Simulation summary

r2SCAN+rVV10 run on ZnPo (zinc polonide) in F-43m finished: conduction-band effective mass = 0.02 m_e
DFT (r2SCAN) run on Ba3SrSi8O8N8 in P1 finished: conduction-band effective mass = 1.20 m_e
DFT (r2SCAN) run on Cs2TlAlF6 in Fm-3m finished: conduction-band effective mass = 2.40 m_e
r2SCAN+rVV10 run on Ba(AsF6)2 (barium hexafluoroarsenate) in P-1 finished: conduction-band effective mass = 0.92 m_e